| formula | symmetry | case | method | remark | result |
|---|---|---|---|---|---|
| Ti3Zn | P63/mmc | no spin | r2SCAN | - | mean atomic volume 16.1 Å³/atom |
| Ce7O12 | R-3 | - | r2SCAN | the magnetic order is undecided | maximum on-site magnetic moment 0.58 Bohr magnetons; μ_0M_s 0.16 T; magnitude of the spin polarisation of the Fermi-level density of states 100 %; FM stabilisation energy against the most favourable competing order 4 meV per magnetic atom |